HSE06+D3(BJ) run on Sn4NbS6Se4 (space group P3m1, no. 156), bromine incorporated on the sulfur sublattice (Br_S) (site 2 of 6), site fraction 1/24 finished: density of states within about 0.4 eV of the Fermi level = 0.185 states/eV per atom
HSE06 run on Pd-Ni compound Pd2Ni (space group I4/mmm, no. 139), (001)-oriented surface, 21.8 Å slab finished: computed band gap = 0.0 eV